First-principles data

silver vanadium oxide (AgV<sub>3</sub>O<sub>8</sub>) (P2<sub>1</sub>/m); r2SCAN; shear modulus 29 GPa; Young's modulus 75 GPa